Simulation summary

Within DFT-r2SCAN, low-cristobalite AlPO₄ [C222₁] is found to have a mass-specific isochoric heat capacity at 298 K of 0.739 J g⁻¹ K⁻¹.
hexagonal La₃(TeO₆)(BO₃) [P6₃] was studied in DFT-r2SCAN, where its mass-specific isochoric heat capacity at 298 K equals 0.370 J g⁻¹ K⁻¹.
Within DFT-r2SCAN, monoclinic ZnSnAsP [Cc] is found to have a mass-specific isochoric heat capacity at 298 K of 0.317 J g⁻¹ K⁻¹.
Within DFT-r2SCAN, rhombohedral YRhF₆ [R3̄] is found to have a mass-specific isochoric heat capacity at 298 K of 0.543 J g⁻¹ K⁻¹.
Within r2SCAN+U, tetragonal BaSrMnO₄ [I4mm] is found to have a mass-specific isochoric heat capacity at 298 K of 0.421 J g⁻¹ K⁻¹.
chalcopyrite NaPN₂ [I4̄2d] was studied in DFT-r2SCAN, where its mass-specific isochoric heat capacity at 298 K equals 0.768 J g⁻¹ K⁻¹.
Within DFT-r2SCAN, monoclinic DyWO₄Cl [C2/m] is found to have a mass-specific isochoric heat capacity at 298 K of 0.309 J g⁻¹ K⁻¹.
orthorhombic CsPr₂Ag₃Te₅ [Cmcm] was studied in r2SCAN+rVV10, where its mass-specific isochoric heat capacity at 298 K equals 0.196 J g⁻¹ K⁻¹.
monoclinic CH₂HgN₅ [P2₁/c] was studied in r2SCAN+rVV10, where its mass-specific isochoric heat capacity at 298 K equals 0.380 J g⁻¹ K⁻¹.
Zr(SO4)2 [Pnma] was studied in DFT-r2SCAN, where its mass-specific isochoric heat capacity at 298 K equals 0.607 J g⁻¹ K⁻¹.
Within r2SCAN+rVV10, Si2Se3S [Cm] is found to have a mass-specific isochoric heat capacity at 298 K of 0.398 J g⁻¹ K⁻¹.
Within DFT-r2SCAN, cubic IrPS [P2₁3] is found to have a mass-specific isochoric heat capacity at 298 K of 0.240 J g⁻¹ K⁻¹.
Within r2SCAN+rVV10, orthorhombic Ba₂LuInSe₅ [Cmc2₁] is found to have a mass-specific isochoric heat capacity at 298 K of 0.227 J g⁻¹ K⁻¹.
Within DFT-r2SCAN, Rb3(CO3)F [R-3c] is found to have a mass-specific isochoric heat capacity at 298 K of 0.466 J g⁻¹ K⁻¹.
Within DFT-r2SCAN, SrCa3S4 [Cmmm] is found to have a mass-specific isochoric heat capacity at 298 K of 0.551 J g⁻¹ K⁻¹.
X2 phase Y₂SiO₅ was studied in DFT-r2SCAN, where its mass-specific isochoric heat capacity at 298 K equals 0.502 J g⁻¹ K⁻¹.